CrFe3PtNi (Pm) / DFT (PBEsol) (remark: doubtful) / ΔEf: 0.02 eV/atom
ScGeBiTe4, ultrathin sheet / HSE06 hybrid DFT (remark: doubtful) / EA: 4.92 eV
GaAl2P3 (#9), +1% uniaxial strain along [100] / r2SCAN meta-GGA / average volume per atom: 20.5 Å^3/atom
LaLu2Co2B2O3 (I4/mmm) / SOGGA / density of states within about 0.2 eV of the Fermi energy: 0.291 states/eV per atom